Computed values

transition-state theory on optB88-vdW//r2SCAN+rVV10 predicts that RuO4 adsorbed on a full inhibitor layer of butyl(dimethylamino)dimethylsilane (bound by SiMe2(nBu)(NMe2) + H* → SiC6H15* + C2H7N; 2.1 per nm²) on a-SiO2 with an OH site density of 4.1 sites/nm² (1.45 nm² periodic slab, gas held at 10 Pa) (remark: not checked against measurements; one patch of a glass that a learned potential made; the slab has a lower form; with estimated vibrations) has a log10 of the equilibrium fractional coverage by the intact molecule at 250 °C, ignoring reactions of -5.7.